DFT (PBE) run on CdZn4S4Te (Cm, #8), neutral Cu in an interstitial position, 30-atom simulation cell finished: calculated gap between filled and empty levels = 0.000 eV
DFT-LDA run on Ga2AlN2P (Cm, #8), substitutional Cd impurity at the Ga site (site 2 of 4), on 1 of 8 sublattice sites finished: calculated gap between filled and empty levels = 0.000 eV
WC run on TaNbSb2 (Imm2), W substituting for Ta, 20% W finished: calculated gap between filled and empty levels = 0.000 eV
DFT (PBE) run on InAl2Sb3 (P1, #1), substitutional Sn impurity at the Al site (site 2 of 4), on 1 of 8 sublattice sites finished: calculated gap between filled and empty levels = 0.000 eV
rVV10 run on Mo2S3Te (P3m1, #156), neutral Mo-on-Te antisite defect, 24-atom simulation cell finished: calculated gap between filled and empty levels = 0.000 eV
revPBE run on HfZrTi2Se8 (Pmm2, #25) finished: calculated gap between filled and empty levels = 0.000 eV
DFT (PBEsol) run on SnGeSi (P3m1), Bi substituting for Ge (next to 3 Ge and 1 Si), 1 in 12 finished: calculated gap between filled and empty levels = 0.000 eV
HSE06 hybrid DFT run on germanium monotelluride, substitutional Sb impurity at the Ge site in a sheet, doped with 25% antimony (remark: doubtful: the k-mesh, or the interpolation on it, may be too coarse) finished: calculated gap between filled and empty levels = 0.000 eV, net spin moment of the cell = 1 μB, largest spin moment on one atom = 0.272 μB
HSE06 hybrid DFT run on Hg3S2Te (P3m1) finished: calculated gap between filled and empty levels = 0.164 eV
PBE0 run on BaSrTiZrO6 (F-43m), N substituting for O, 16.7% N finished: calculated gap between filled and empty levels = 1.310 eV, net spin moment of the cell = 1 μB, largest spin moment on one atom = 0.554 μB
PBE+D3(BJ) run on β-gallium(II) sulfide (P63/mmc, #194), neutral Ga-on-S antisite defect, 32-atom simulation cell (remark: doubtful: the moment doesn't fit the electron count, so bands are partly filled on this k-mesh) finished: calculated gap between filled and empty levels = 0.000 eV
HSE06 hybrid DFT run on WMoS4, neutral Mo vacancy in a sheet, 36-atom simulation cell finished: calculated gap between filled and empty levels = 0.759 eV
PBEsol+D3 run on In5GaN4As2 (P31m) finished: calculated gap between filled and empty levels = 0.000 eV
HSE03 run on Sn4S5Se2Te (Cm, #8), substitutional As impurity at the Se site, on 1 of 4 sublattice sites finished: calculated gap between filled and empty levels = 0.000 eV
DFT (PBEsol) run on indium(III) arsenide, substitutional Pb impurity at the In site, doped with 25% lead finished: calculated gap between filled and empty levels = 0.000 eV
HSE06@PBE run on MgZnAl4O8 (F-43m, #216), neutral H in an interstitial position, 28-atom simulation cell finished: calculated gap between filled and empty levels = 2.387 eV, net spin moment of the cell = 1 μB, largest spin moment on one atom = 0.212 μB
TPSS run on MgCdZn2O4 (Pm, #6), substitutional Cu impurity at the Zn site (site 1 of 2), doped with 25% copper finished: calculated gap between filled and empty levels = 0.000 eV
r²SCANh run on MnNiZn2Te4 (Pmm2), P substituting for Te (next to 2 Mn and 2 Zn), under +2% of biaxial strain in the (001) plane ({001} on the underlying tetragonal axes), 25% P (remark: doubtful: the moment doesn't fit the electron count, so bands are partly filled on this k-mesh) finished: calculated gap between filled and empty levels = 0.000 eV, net spin moment of the cell = 4.667 μB, largest spin moment on one atom = 4.101 μB
r²SCAN+D3(BJ) run on ZrTiS3Se (P3m1, #156), substitutional P impurity at the Se site, on 1 of 4 sublattice sites finished: calculated gap between filled and empty levels = 0.000 eV
DFT (PBEsol) run on In2Ga3AlAs6 (P1), neutral As-on-In antisite (site 2 of 2), 24-atom cell finished: calculated gap between filled and empty levels = 0.000 eV
r²SCAN+rVV10 run on zinc germanium nitride (P3m1, #156), substitutional O impurity at the N site (next to 1 Ge and 3 Zn), on 1 of 18 sublattice sites finished: calculated gap between filled and empty levels = 0.000 eV
rVV10 run on epsilon-molybdenum(VI) oxide, substitutional F impurity at the O site (site 2 of 3), doped with 16.7% fluorine finished: calculated gap between filled and empty levels = 0.000 eV
DFT (PBEsol) run on tin carbide (P63mc, #186), neutral C vacancy (site 2 of 2), +0.8% biaxial strain in the (0001) plane, 32-atom supercell finished: calculated gap between filled and empty levels = 0.000 eV
MS2 run on GaBNP (Pmn21, #31), substitutional Mn impurity at the B site, on 1 of 8 sublattice sites finished: calculated gap between filled and empty levels = 0.630 eV
DFT (PBEsol) run on NbCoSn (I-4m2, #119), neutral O in an interstitial position, -1.5% biaxial strain in the (001) plane, 24-atom supercell finished: calculated gap between filled and empty levels = 0.182 eV, calculated widest gap near the Fermi level = 0.275 eV
r²SCAN+D3(BJ) run on Zn3In2S6 (P3m1, #156), substitutional Li impurity at the Zn site (site 3 of 3), on 1 of 9 sublattice sites finished: calculated gap between filled and empty levels = 0.000 eV
DFT-LDA run on GeSi7 (Amm2), In substituting for Ge, 1 in 4 finished: calculated gap between filled and empty levels = 0.000 eV
PBEsol0 run on zinc silicon nitride (P3m1, #156), substitutional In impurity at the Si site, with 11.1% indium and -0.75% equibiaxial strain parallel to (0001) in the ordered crystal's frame finished: calculated gap between filled and empty levels = 0.000 eV
PBE0 run on alpha-Si3N4 (P31c), Ga substituting for Si (site 1 of 2), 1 in 12 finished: calculated gap between filled and empty levels = 0.000 eV
DFT-LDA run on bismuth monotelluride (P-3m1, #164), substitutional S impurity at the Te site (site 3 of 3), on 1 of 18 sublattice sites finished: calculated gap between filled and empty levels = 0.108 eV
DFT-LDA run on Pt2STe, sheet finished: calculated gap between filled and empty levels = 0.000 eV
DFT-LDA run on SnPt3S6Se2 (P3m1, #156) finished: calculated gap between filled and empty levels = 0.000 eV